* Sn3Ge3N8 (Imm2): MACE-MPA-0 (machine-learned potential) lowest Γ-point phonon frequency excluding acoustic modes (imaginary reported as negative) 105.3 cm^-1
* LiCaSb (P4/nmm), +1% biaxial strain in the (001) plane: HSE06 calculated energy gap 1.48 eV
* Co2PtCu4 (R3m): PBEsol ΔEf 0.09 eV atom⁻¹
* Ga2AlP3 (P3m1): PBE mean atomic volume 20.9 Å^3/atom
* columbite TiO2, +0.5% uniaxial strain along [001]: PBEsol longest center-to-vertex distance in the Ti coordination polyhedron 2.083 Å, mean transverse strain ε_trans -0.163 %
* Li2TaNbO6 (R3): RPBE (remark: doubtful) electron effective mass m* 1.56 m_0
* Sb2Fe4O9 (Cc): PBE+U maximum spin magnetic moment on a single atom 3.750 μ_B
* AsSI (Pnma), -1% biaxial strain in the (001) plane: rev-vdW-DF2 calculated Eg (direct) 1.483 eV